Simulation summary

AsSCl in P3m1 was studied in rVV10, where its cell volume per atom equals 23 Å³/atom.
Within rVV10, Bi2S2ICl in Pm, no. 6 is found to have a cell volume per atom of 31 Å³/atom.